Simulation summary

| compound | space group | functional | mean Bader charge (Tb) [e] | mean Bader charge (Ir) [e] | mean Bader charge (Ge) [e] |
|---|---|---|---|---|---|
| Tb3Ir4Ge13 | #223 | DFT-r2SCAN | 1.65 | -1.16 | -0.02 |